Calculated properties

Antimony on the tin site (site 2 of 2) in ordered Sn0.75Ge0.25O2 in C222 (1 out of 9) was studied in r²SCAN, where its lattice constant a equals 5.560 Å, its lattice constant b equals 10.01 Å, its lattice constant c equals 5.571 Å, its mean distance from the doped site to its 6 nearest neighbours equals 2.027 Å and its change in volume per atom equals 1.344 %.